According to WC, 2H-YCuO2 (P63/mmc) (+0.8% biaxial strain in the (10-10) plane) has a computed band gap of 2.6 eV. When unstrained YCuO2 (phase not stated) is measured, the optical gap is 3.5 eV.